First-principles data

Formula & System & Functional & Remark & Result \\
\hline
2H-MoTe2 (P63/mmc) with Zr on 4.17% of the Mo sites (5.4×10²⁰ cm⁻³) & bulk layered crystal, periodic array of neutral dopants, at the undoped r2SCAN+rVV10 lattice, site symmetry mm2, no spin-orbit coupling & r2SCAN on r2SCAN+rVV10 geometries & not checked against measurements; another form is close in energy, and other methods may prefer it; its carriers are neither clearly free nor bound; the valence band edge is ill-defined & shift on doping of the lowest level into which the valence band edge splits (minority spin) -0.320 eV; spectral weight of the lowest level into which the valence band edge splits (minority spin) 15 %; shift on doping of the second-lowest level into which the valence band edge splits (minority spin) 0.019 eV; spectral weight of the second-lowest level into which the valence band edge splits (minority spin) 25 %; shift on doping of the third-lowest level into which the valence band edge splits (minority spin) 0.226 eV; spectral weight of the third-lowest level into which the valence band edge splits (minority spin) 52 % \\
4H-SiC (P63mc) doped with titanium to 3.0×10²¹ cm⁻³ (6.25% of the carbon sites) & periodic supercell, dopant charge state q = 0, k site next to 4 Si, undoped r2SCAN cell parameters, site point group C$_s$, SOC not included & HSE06 on r2SCAN geometries & not checked against measurements; the structure may be peculiar to so small a cell & shift on doping of the lowest level into which the valence band edge splits -0.277 eV; spectral weight of the lowest level into which the valence band edge splits 37 %; shift on doping of the second-lowest level into which the valence band edge splits -0.235 eV; spectral weight of the second-lowest level into which the valence band edge splits 32 % \\
P-4m2 GaAlAs$_2$ with 3.4×10²⁰ Cd atoms/cm³ occupying 3.12% of the Ga positions & ordered alloy, neutral dopants in a periodic supercell, undoped r2SCAN lattice parameters, without SOC & TASK on r2SCAN geometries & not checked against measurements & shift on doping of the lowest level into which the valence band edge splits -0.304 eV; spectral weight of the lowest level into which the valence band edge splits 13 %; shift on doping of the second-lowest level into which the valence band edge splits 0.093 eV; spectral weight of the second-lowest level into which the valence band edge splits 86 % \\
heavily oxygen-doped 3C-SiC (F-43m) with 1.56% silicon-site substitution (7.6×10²⁰ cm⁻³) & periodic neutral dopants on C$_{2v}$ sites, pristine r2SCAN cell, no SOC & LAK on r2SCAN geometries & not checked against measurements & shift on doping of the lowest level into which the valence band edge splits (minority spin) -0.036 eV; spectral weight of the lowest level into which the valence band edge splits (minority spin) 32 %; shift on doping of the second-lowest level into which the valence band edge splits (minority spin) 0.020 eV; spectral weight of the second-lowest level into which the valence band edge splits (minority spin) 32 %; shift on doping of the third-lowest level into which the valence band edge splits (minority spin) 0.128 eV; spectral weight of the third-lowest level into which the valence band edge splits (minority spin) 25 % \\
O-doped BAs (F-43m, 3.12% of As sites substituted, 1.1×10²¹ cm⁻³) & periodic neutral dopants on C$_{2v}$ sites, pristine r2SCAN cell, no SOC & LAK on r2SCAN geometries & not checked against measurements; another form is close in energy, and other methods may prefer it & shift on doping of the lowest level into which the valence band edge splits (majority spin) -0.294 eV; spectral weight of the lowest level into which the valence band edge splits (majority spin) 9 %; shift on doping of the second-lowest level into which the valence band edge splits (majority spin) -0.182 eV; spectral weight of the second-lowest level into which the valence band edge splits (majority spin) 51 %; shift on doping of the third-lowest level into which the valence band edge splits (majority spin) 0.178 eV; spectral weight of the third-lowest level into which the valence band edge splits (majority spin) 22 % \\
2H-WS2 (P63/mmc) with Zr on 4.17% of the W sites (7.7×10²⁰ cm⁻³) & bulk layered crystal, periodic array of neutral dopants, at the undoped r2SCAN+rVV10 lattice, no spin-orbit coupling & TASK on r2SCAN+rVV10 geometries & not checked against measurements; its carriers just fill a band of the ordered array, and might be free in a random alloy & shift on doping of the lowest level into which the valence band edge splits -0.736 eV; spectral weight of the lowest level into which the valence band edge splits 11 %; shift on doping of the second-lowest level into which the valence band edge splits 0.156 eV; spectral weight of the second-lowest level into which the valence band edge splits 87 % \\
CdTe (F-43m) with Sb replacing 6.25% of the Te atoms (9.0×10²⁰ cm⁻³) & periodic dopant array, charge state q = 0, cell fixed to the undoped r2SCAN+rVV10 lattice, no SOC & TASK on r2SCAN geometries & not checked against measurements & shift on doping of the lowest level into which the valence band edge splits -0.428 eV; spectral weight of the lowest level into which the valence band edge splits 17 %; shift on doping of the second-lowest level into which the valence band edge splits 0.249 eV; spectral weight of the second-lowest level into which the valence band edge splits 82 % \\
Si3Ge (P-4m2) with Mn on 6.25% of the Ge sites (7.5×10²⁰ cm⁻³) & ordered alloy, periodic array of neutral dopants, at the undoped r2SCAN lattice, no spin-orbit coupling & r2SCAN & not checked against measurements; the valence band edge is ill-defined & shift on doping of the lowest level into which the valence band edge splits (majority spin) -0.422 eV; spectral weight of the lowest level into which the valence band edge splits (majority spin) 48 %; shift on doping of the second-lowest level into which the valence band edge splits (majority spin) 0.632 eV; spectral weight of the second-lowest level into which the valence band edge splits (majority spin) 49 % \\
SiGe (F-43m) with Mn replacing 1.56% of the Si atoms (3.7×10²⁰ cm⁻³) & ordered alloy, neutral dopants in a periodic supercell, undoped r2SCAN lattice parameters, without SOC & r2SCAN & not checked against measurements; its carriers are neither clearly free nor bound; the valence band edge is ill-defined & shift on doping of the lowest level into which the valence band edge splits (majority spin) -0.189 eV; spectral weight of the lowest level into which the valence band edge splits (majority spin) 63 %; shift on doping of the second-lowest level into which the valence band edge splits (majority spin) 0.511 eV; spectral weight of the second-lowest level into which the valence band edge splits (majority spin) 35 % \\
InN (space group P63mc) with 1.39% Ge occupancy of the In sites (4.5×10²⁰ Ge atoms per cm³) & neutral dopants on a regular lattice, r2SCAN cell of the dopant-free crystal, SOC off & TASK on r2SCAN geometries & not checked against measurements & shift on doping of the lowest level into which the valence band edge splits -0.299 eV; spectral weight of the lowest level into which the valence band edge splits 8 %; shift on doping of the second-lowest level into which the valence band edge splits 0.001 eV; spectral weight of the second-lowest level into which the valence band edge splits 89 % \\